Simulation summary

When Sn₂CS₂ (No. 139) is calculated with PBE+D3(BJ), the D(E) averaged from about 0.2 eV below to about 0.2 eV above EF is 0.281 states/eV per atom.